Task: estimate the PET-MAD-S 1.6 (machine-learned potential) result for CuLiCl₂ [P4/mmm] (remark: without LO-TO splitting).
Answer: top optical phonon 227 cm-1